r²SCAN+rVV10//rev-vdW-DF2 run on reaction TiCpCl3* + H* → TiCl3* + CpH* on Si/Ti-terminated Ti5Si3(0001) (remark: the same calculation in rev-vdW-DF2 missed its lab check; run without spin, with rev-vdW-DF2's change with spin added; the program warned about an electronic state; a much lower path may exist; DFT didn't follow the whole path) finished: E_act vs. separately adsorbed reactants = 2.83 eV
RPBE//rev-vdW-DF2 run on reaction Ru(C6H6)(chd)* + O* → Ru(cyclo[CCHCHCHCHCH])(chd)* + OH* on Ru(0001) precovered with 7.5 O per nm², 1.59 nm² cell, chd: 1,3-cyclohexadiene (remark: a lower path, on which other bonds change too, may exist) finished: E_act vs. separately adsorbed reactants = 1.02 eV
r²SCAN+rVV10//rev-vdW-DF2 run on elementary step AlH(CH3)2Cl* + RuCl3* → Al(CH3)2Cl* + RuHCl3* on Al/Ru-terminated RuAl(110) (remark: the same calculation in rev-vdW-DF2 missed its lab check; an earlier saddle may be higher; the slab's lower magnetic state isn't used; the top lies below the separated reactants or products) finished: E_act vs. separately adsorbed reactants = -0.13 eV
r²SCAN+rVV10//rev-vdW-DF2 run on the reaction Rh(acac)(cod)* + O* → Rh(acac)* + cyclo[CH(O)CH2CH2CHCHCH2CH2CH]* on Rh(111) precovered with 5.1 O per nm², 1.57 nm² cell, acac: acetylacetonate, cod: 1,5-cyclooctadiene (remark: the same calculation in rev-vdW-DF2 missed its lab check on clean surfaces' barriers; the barrier may be far too high, as the path may not begin at the reactant's lowest pose; the path may rise further; only an estimate, as no saddle converged; the slab's lower magnetic state isn't used) finished: E_act vs. separately adsorbed reactants = 3.25 eV
r²SCAN+rVV10//rev-vdW-DF2 run on the reaction ZrCpCl2* + Al(CH3)2Cl2* → Zr(CH3)CpCl2* + Al(CH3)Cl2* on Al-terminated D023-ZrAl3(110) (remark: the same calculation in rev-vdW-DF2 missed its lab check) finished: E_act vs. separately adsorbed reactants = 1.70 eV
r²SCAN+rVV10//rev-vdW-DF2 run on elementary step Al(CH3)2ClI(ads) + Cu(ads) → Al(CH3)ClI(ads) + Cu(CH3)(ads) on θ-CuAl2(101) (Al/Cu termination) (remark: the same calculation in rev-vdW-DF2 missed its lab check) finished: E_act vs. separately adsorbed reactants = 1.31 eV
optB88-vdW//rev-vdW-DF2 run on MoF5* + SiI3* → MoF4* + SiFI3* over the Si-terminated (10-11) surface of the hexagonal polymorph of MoSi2 (remark: the same calculation in rev-vdW-DF2 missed its lab check; the surface itself rearranges; an adsorbate has partly split; the path's real top is probably higher; only an estimate, as no saddle converged) finished: E_act vs. separately adsorbed reactants = 1.59 eV
r²SCAN+rVV10//rev-vdW-DF2 run on surface step H2O2* + Cl* → OOH* + HCl* on an Mo(110) slab carrying 8.9 preadsorbed Cl atoms per nm², A = 1.12 nm² (remark: the same calculation in rev-vdW-DF2 missed its lab check on clean surfaces' barriers; an adsorbed state may be short-lived; only a state on top of the layer, and a chemisorbed one may have been missed; the saddle has no imaginary mode on a rigid slab; the layer rearranges into a higher form than its reference, and a lower one may exist; a reactant or product has no intact minimum) finished: E_act vs. separately adsorbed reactants = 0.67 eV
RPBE//rev-vdW-DF2 run on reaction Hf(N(CH3)2)4(NH2)* + H* → Hf(N(CH3)2)3(NH2)* + HN(CH3)2* on Hf/N-terminated HfN(100) (remark: a much lower path may exist) finished: E_act vs. separately adsorbed reactants = 1.99 eV
RPBE//rev-vdW-DF2 run on NH3 + O → NH2 + OH reaction with all species adsorbed on Ir(100) (remark: a lower minimum lies just before the saddle) finished: E_act vs. separately adsorbed reactants = 0.56 eV
rev-vdW-DF2 run on reaction TiCpCl3* + H* → TiCpCl2* + HCl* on Si-terminated C54-TiSi2(111) precovered with 13.9 H per nm², A = 1.36 nm² (remark: this method missed its lab check on clean surfaces' barriers; the surface itself rearranges; may include a further rebuilding of the surface) finished: E_act vs. separately adsorbed reactants = 1.49 eV
r²SCAN+rVV10//rev-vdW-DF2 run on adsorbed NH3 + adsorbed F → adsorbed NH2 + adsorbed HF on Al-terminated NiAl(100) (remark: the same calculation in rev-vdW-DF2 missed its lab check; a lower minimum lies just before the saddle; a reactant or product has no intact minimum) finished: E_act vs. separately adsorbed reactants = 1.90 eV
r²SCAN+rVV10//rev-vdW-DF2 run on the reaction Ti(CH3)Cl3* + AlI2* → Ti(CH3)Cl2* + AlClI2* on Al-terminated Al3Ti(110) (remark: the same calculation in rev-vdW-DF2 missed its lab check; may include the slab's own magnetism) finished: E_act vs. separately adsorbed reactants = 0.41 eV
optB88-vdW//rev-vdW-DF2 run on reaction ScI3* + SiCl3* → ScI2* + SiCl3I* on Sc/Si-terminated ScSi(010) (axes c < a < b) (remark: the same calculation in rev-vdW-DF2 missed its lab check; close to its periodic image, so may depend on the cell's size; only an estimate, as no saddle converged; a reactant or product has no intact minimum; further bonds break past the saddle) finished: E_act vs. separately adsorbed reactants = 0.62 eV
r²SCAN+rVV10//rev-vdW-DF2 run on the reaction WCl5* + AlH3* → AlH3Cl* + WCl4* on W(110) (remark: the same calculation in rev-vdW-DF2 missed its lab check; close to its periodic image, so may depend on the cell's size; only an estimate, as no saddle converged) finished: E_act vs. separately adsorbed reactants = 0.12 eV
rev-vdW-DF2 run on NH3 + O → NH2 + OH reaction with all species adsorbed on Pt(111) (remark: this method missed its lab check; the saddle is mainly another motion than the bond's breaking) finished: E_act vs. separately adsorbed reactants = 1.88 eV